DFT results

DFT-PBEsol gives the lanthanum yttrium palladium oxide LaY3Pd4O10 [Pm, no. 6] ((001) plane strained biaxially by +2.4%, remaining dimensions unchanged) (remark: doubtful) a static dielectric constant of 22.